First-principles data

formula, space group, case, theory, result
TaW3S7Se, Pm, "neutral Se-on-S antisite (site 2 of 7), 24-atom cell", r2SCAN+SOC, density of states within about 0.4 eV of the Fermi level 0.245 states/eV per atom
Mo3Rh5, Amm2, "neutral V_Mo center (site 3 of 3), cell size N_atoms = 32", HSE06 hybrid DFT, density of states within about 0.4 eV of the Fermi level 0.596 states/eV per atom
ZnSnBi2, I-42d, "Sc substituting for Sn, 1 in 8", r2SCAN meta-GGA, density of states within about 0.4 eV of the Fermi level 0.212 states/eV per atom
VIr4Ga3, C2/m, "Hg_Ga center (next to 8 Ir and 4 V), on 1 of 12 sublattice sites", OFR2, density of states within about 0.4 eV of the Fermi level 0.450 states/eV per atom; spin polarisation near the Fermi level 5.25 %; net spin moment of the cell 0.161 μB; largest spin moment on one atom 0.052 μB
GaAl2N2As, P1, "neutral V_Al center (next to 1 N), cell size N_atoms = 24", r2SCAN meta-GGA, density of states within about 0.4 eV of the Fermi level 0.169 states/eV per atom
Y3Ag2Al7, R-3m, "Zr_Y center (20-fold site), dopant: Zr, 16.7%", DFT (PBEsol), density of states within about 0.4 eV of the Fermi level 0.364 states/eV per atom
Au16Cu15Mo, I4/mmm, -, GAM, density of states within about 0.4 eV of the Fermi level 0.382 states/eV per atom
Al5N4As, Cm, "C_N center (site 1 of 2), on 1 of 12 sublattice sites", r2SCAN meta-GGA, density of states within about 0.4 eV of the Fermi level 0.036 states/eV per atom
TiVO4, I41md, -, DFT (PBEsol), density of states within about 0.4 eV of the Fermi level 0.333 states/eV per atom; spin polarisation near the Fermi level 79.46 %; shear modulus (Hill average) 101.1 GPa; Young's modulus (Hill average) 262.5 GPa; elastic constant C11 435.8 GPa; elastic constant C12 66.86 GPa
IrPdCuGa, F-43m, "Sn_Ga center, on 1 of 8 sublattice sites", DFT (PBEsol), density of states within about 0.4 eV of the Fermi level 0.383 states/eV per atom
BaRh3Ge2, P6/mmm, "Sr_Ba center, on 1 of 6 sublattice sites", r2SCAN meta-GGA, density of states within about 0.4 eV of the Fermi level 0.343 states/eV per atom
Ti5Co, P63/mmc, -, DFT (PBEsol), density of states within about 0.4 eV of the Fermi level 1.205 states/eV per atom; shear modulus (Hill average) 53.35 GPa; Young's modulus (Hill average) 141.1 GPa; elastic constant C11 206.2 GPa; elastic constant C12 81.53 GPa; elastic constant C13 105.3 GPa
Ti6C3O2, C2/m, -, TM, density of states within about 0.4 eV of the Fermi level 0.381 states/eV per atom
Zr5NbC5, C2/m, "Mo_Zr center (site 1 of 3), on 1 of 15 sublattice sites", r2SCAN meta-GGA, density of states within about 0.4 eV of the Fermi level 0.338 states/eV per atom
Ta6NbN7, Amm2, "neutral N vacancy (site 4 of 4), 28-atom cell", r2SCAN meta-GGA, density of states within about 0.4 eV of the Fermi level 0.199 states/eV per atom
Pd2AgZn, Fm-3m, "Co_Pd center, on 1 of 16 sublattice sites", DFT (PBEsol), density of states within about 0.4 eV of the Fermi level 0.338 states/eV per atom; spin polarisation near the Fermi level -31.48 %; largest spin moment on one atom 1.283 μB